Computed values

C-for-Si substitution in the near-interface region of the SiO2/4H-SiC(1-100) stack, 1.3 Å from interface 1 in a-SiO2, coordinated by 4 O by HSE06 (remark: one site in one model; one charge is only metastable; this method missed its lab check; includes rebonding) -> vertical level above valence band of 4H-SiC (charge +1 to 0) 1.29 eV, relaxation energy after the vertical transition (charge +1 to 0) 1.66 eV, mass-weighted displacement ΔQ between the charge states (+1/0) 4.8 amu^½ Å